First-principles data

At the HSE06 level, the Y_Al–Ge_Al complex in alpha-alumina (R-3c, No. 167) (q = 0, S = 1/2, approximately C3 symmetry) (remark: this charge is never the stable one) shows a total spin population on the Al atoms of 0.02 electrons, a total spin population on the Ge atoms of 0.39 electrons, a total spin population on the O atoms of 0.59 electrons and a total spin population on the Y atoms of 0.00 electrons.
At the DD-PBE0 on HSE06 geometries level, the point defect Ca_Al in w-aluminum nitride (net charge 0, electron spin 1/2, roughly Cs local symmetry) shows a total spin population on the Al atoms of -0.01 electrons, a total spin population on the Ca atoms of 0.05 electrons and a total spin population on the N atoms of 0.96 electrons.